CsKFe2I8 (C2/m)
functional: r2SCAN+U+rVV10
E_hull: 72 meV atom⁻¹
mass density: 3.97 g/cc
E_form (SOC): -0.734 eV atom⁻¹

Rb₃Bi₃US₈ (R-3m, rhombohedral)
functional: r2SCAN+rVV10 shifted to the HSE06 gap
computed blueshift of the absorption onset from the bandgap: 0.77 eV
photon energy hν at the 10 per micron onset of direct absorption: 4.18 eV
absorption coefficient at 589 nm from direct transitions: 0.00 per μm
ideal solar cell efficiency η (thickness L = 0.5 μm, direct absorption): 4.2 %

La7Ge3 (P63mc)
functional: DFT-r2SCAN
principal EFG component V_zz at the Ge site: -5.05 ×10²¹ V/m²
quadrupole asymmetry parameter for germanium: 0.46
magnitude of C_Q(Ge): 23.9 MHz
highest nuclear quadrupole resonance frequency of germanium: 3.92 MHz

SrCa₂Cu₂Si₂ (R-3m, rhombohedral)
functional: DFT-r2SCAN
elastic stiffness constant C11: 111 GPa
elastic stiffness constant C12: 22.0 GPa
elastic stiffness constant C13: 29.9 GPa
elastic stiffness constant C33: 23.4 GPa
elastic stiffness constant C44: 31.5 GPa
elastic stiffness constant C14: 5.3 GPa

La₂Ni₅Ga₄ (Fmmm, orthorhombic)
functional: DFT-r2SCAN
logarithmic volume derivative of the magnetic moment: 6.91
B: 103 GPa

Na2CuVF7 (Pnma)
functional: r2SCAN+U
copper site moment: -0.76 μB
vanadium site moment: 1.51 μB

ordered Zr₀.₅Ti₀.₅Si (Pmn2₁, orthorhombic)
functional: DFT-r2SCAN
remark: metallic, and in good metals electrons carry most of the heat
electronic thermal conductivity κ_e at 300 K estimated using the Wiedemann-Franz law: 33 W/(m K)
bulk modulus divided by modulus of rigidity: 1.49
longitudinal sound velocity: 7.56 km/s
transverse sound velocity: 4.50 km/s
average speed of sound: 4.98 km/s
Θ_D: 586 K
minimum lattice thermal conductivity κ_min: 1.4 W/(m K)

SrCaAg₂Bi₂ (P3m1, trigonal)
functional: r2SCAN+rVV10
magnitude of C_Q(Ca): 0.473 MHz
highest nuclear quadrupole resonance frequency of calcium: 0.101 MHz

C₇H₁₄F₃O₃STe₂ (P-1, triclinic)
functional: r2SCAN+rVV10
closest C–H contact distance: 1.09 Å
closest C–F contact distance: 1.34 Å
closest O–S contact distance: 1.45 Å
closest C–Te contact distance: 2.16 Å

Ru₂FeSi (Fm-3m, cubic)
functional: DFT-r2SCAN
elastic stiffness constant C11: 444 GPa
elastic stiffness constant C12: 183 GPa
elastic stiffness constant C44: 142 GPa

KCeSe₂ (R-3m, rhombohedral)
functional: r2SCAN+rVV10
average Bader volume per K atom: 21.7 Å^3
average Bader volume per Ce atom: 21.6 Å^3
average Bader volume per Se atom: 40.6 Å^3

KAcTe₂ (P6₃/mmc, hexagonal)
functional: r2SCAN+rVV10
energy separation ΔE to the next valence band: 0.00 eV

Ru₂ZrAl (P4/mmm, tetragonal)
functional: DFT-r2SCAN
Im ε_inter at ħω = 0.5 eV: 32
Im ε_inter at ħω = 0.75 eV: 17
Im ε_inter at ħω = 1 eV: 7.4
Im ε_inter at ħω = 1.25 eV: 11
Im ε_inter at ħω = 1.5 eV: 11
Im ε_inter at ħω = 2 eV: 13

VCrAl (P3m1, trigonal)
functional: DFT-r2SCAN
average spin moment per V atom including induced moments: 1.56 μB
average spin moment per Cr atom including induced moments: 2.02 μB

Pd₂Au₆Ga (P-1, triclinic)
functional: DFT-r2SCAN
density of electronic states at ε_F: 0.34 per eV per atom

V₉Au₂Al (Pmmm, orthorhombic)
functional: DFT-r2SCAN
V 3d projected DOS at the Fermi level (states/eV per V atom): 1.12
Au 5d projected DOS at the Fermi level (states/eV per Au atom): 0.18
Al 3p projected DOS at the Fermi level (states/eV per Al atom): 0.22

PdPtTe (C2/m, monoclinic)
functional: DFT-HSE06
computed band-gap energy: 0.0 eV

Cs₃Sc₃PaSe₈ (R-3m, rhombohedral)
functional: r2SCAN+rVV10
net spin moment: 0.0 Bohr magnetons per atom

FeCo₃ (P-1, triclinic)
functional: DFT-r2SCAN
Bader partial charge averaged over Fe sites: 0.23 e
Bader partial charge averaged over Co sites: -0.08 e

GaAlSb2 (R3m)
functional: r2SCAN+rVV10
electron eff. mass (ab plane): 0.063 m0
electron effective mass along [001]: 0.12 m0

Sc₅Au (C2/m, monoclinic)
functional: DFT-r2SCAN
net spin moment: 0.3 Bohr magnetons per atom

CoAs₂Te₂O₁₀ (P-1, triclinic)
functional: r2SCAN+U shifted to the HSE06 gap
principal refractive index at 589 nm (15° from a): 2.15
RI (λ = 589 nm, close to the ac-plane normal): 2.30
refractive index at 589 nm at 10° to the c axis: 2.41

CaY2 (I4/mmm)
functional: DFT-r2SCAN
atomic volume: 36 Å³/atom

V₆WRu₅ (Cmmm, orthorhombic)
functional: DFT-r2SCAN
N(E_F) including spin-orbit coupling: 0.90 per eV per atom
cohesion energy calculated with SO coupling: 5.78 eV atom⁻¹

Cu₇Ag (Cmmm, orthorhombic)
functional: DFT-r2SCAN
reflectance at 450 nm: 57 %
reflectance at 550 nm: 66 %
reflectance at 633 nm: 72 %
reflectance at 650 nm: 75 %

Hf5FeRu4 (P4/mmm)
functional: DFT-r2SCAN
largest magnetic moment from the spin density integrated over an atomic sphere: 1.17 μB

La₂RuPt₃Ga₄ (P-4m2, tetragonal)
functional: DFT-r2SCAN
ρλ figure of merit along the worst transport axis: 33.0 ×10⁻¹⁶ Ω m²

HgIn₄I₂Cl₂ (C2/m, monoclinic)
functional: r2SCAN+rVV10
Bader partial charge averaged over Hg sites: -0.15 e
Bader partial charge averaged over In sites: 0.69 e
Bader partial charge averaged over I sites: -0.57 e
Bader partial charge averaged over Cl sites: -0.73 e

Mn₂FeTaO₆ (R3, rhombohedral)
functional: r2SCAN+U
closest Ta–O contact distance: 1.93 Å
closest Fe–O contact distance: 1.96 Å
closest Mn–O contact distance: 2.08 Å

CaPd2O4 (I41/a)
functional: DFT-r2SCAN
principal EFG component V_zz at the Ca site: 1.29 ×10²¹ V/m²
quadrupole asymmetry parameter for calcium: 0.00
magnitude of C_Q(Ca): 1.27 MHz
highest nuclear quadrupole resonance frequency of calcium: 0.272 MHz
principal EFG component V_zz at the O site: 6.82 ×10²¹ V/m²
quadrupole asymmetry parameter for oxygen: 0.82

Y₈IrZn₂ (C2/m, monoclinic)
functional: DFT-r2SCAN
Bader partial charge averaged over Y sites: 1.09 e
Bader partial charge averaged over Ir sites: -3.66 e
Bader partial charge averaged over Zn sites: -2.52 e

Mo₂Ni₆P₃ (Pmmn, orthorhombic)
functional: DFT-r2SCAN
Bader partial charge averaged over Mo sites: 0.87 e
Bader partial charge averaged over Ni sites: 0.03 e
Bader partial charge averaged over P sites: -0.64 e